Calculated properties

a-InGaZnO$_{4}$ with OH coverage of 6.9 nm⁻², Zn atom (bonded to 2 O of the surface) of the adsorbed product of the step O-H* + O-ZnEt* → (O)2Zn* + C2H6 (earlier: ZnEt2 binds at O-H and loses Et as C2H6), coverage 0.86 per nm² by r²SCAN ΔSCF on r²SCAN+rVV10 geometries (remark: its lab check passed, but had no case like this; one small patch, and a learned potential made the glass; the surface is metastable, as it has a lower form; the product may have lower forms) => E$_{B}$(Zn 2p3/2) − E$_{B}$(substrate Zn 2p3/2) 1.82 eV, initial-state component of the Zn 2p3/2 binding energy shift with respect to the substrate line 1.75 eV, screening component of the substrate-referenced zinc 2p3/2 binding-energy shift 0.07 eV